Calculated properties

Task: estimate the GGA-PBE result for Ga2InP3 (I-4m2).
Answer: effective mass of electrons 0.10 mₑ

Q: What does GGA-PBE give for lanthanum tantalate (P-4m2) (remark: doubtful)?
A: The effective mass of electrons is 0.84 mₑ.

Task: estimate the GGA-PBEsol result for ScBAlN3 (P3m1) (remark: doubtful: the gap is so narrow that the bands may be inverted).
Answer: effective mass of electrons 0.40 mₑ

Q: What does GGA-PBE give for TlAu3S2 (C2/m) (remark: doubtful)?
A: The effective mass of electrons is 0.26 mₑ.